Compound  Symmetry  Case  Method  Migration barrier for Cl by vacancies in all three directions [eV]
cubic TlInCl2  Fm-3m  ion: Cl, by: vacancy, directions: 3  r2SCAN+rVV10 (on a learned potential's structures, which DFT didn't relax again where its forces were small, with any size correction from that potential's own relaxations)  0.20
TlPbCl3  Pnma  ion: Cl, by: vacancy, directions: 3  r2SCAN+rVV10 (on a learned potential's structures, which DFT didn't relax again where its forces were small, with any size correction from that potential's own relaxations)  0.17